{"formula": "ScBa2SbO6", "sg": "P4/mmm", "experiment": "ScBa2SbO6 (tetragonal): density = 6.54 g/cm³", "xc": "PBEsol", "calculated density [g cm⁻³]": 6.455, "⟨d_NN⟩ [Å]": 2.164, "lattice parameter a [Å]": 4.105, "c [Å]": 8.205, "average of the 6 shortest interatomic distances from the Sc site [Å]": 2.092}
{"formula": "AlGaN2", "sg": "R3m", "xc": "PBE+rVV10L", "calculated min. direct gap [eV]": 2.533}